DFT results

We ran r2SCAN on Mg2PdZn3 (R-3m) and found that its elastic constant (C11) is 160 GPa, its elastic constant (C12) is 54.5 GPa, its elastic constant (C13) is 55.0 GPa, its elastic constant (C33) is 195 GPa, its elastic constant (C44) is 60.0 GPa and its elastic constant (C14) is 10.9 GPa.